| Crystal | Space group | Functional | Remark | Result |
|---|---|---|---|---|
| tin(II) sulfate (SnSO₄) | P1̄ | r2SCAN+rVV10 | - | upper limit of the phonon spectrum 1251 1/cm; maximum longitudinal phonon frequency at the Gamma point 1249 1/cm; average phonon frequency 452 1/cm; Debye temperature from the mean phonon frequency 868 K; largest phonon band gap 347 1/cm; zero-point vibrational energy 84.1 meV per atom |
| CrWO₄ | Cmmm | PBEsol+U | - | static dielectric constant 21.7 |
| Ni₇Zn₆Ge₂ | Fd3̄m | r2SCAN meta-GGA | without LO-TO splitting | top zone-centre optical mode 276 1/cm |
| RbNa₂AuO₂ | Pnnm | r2SCAN meta-GGA | - | mean longitudinal optical phonon energy 24 meV |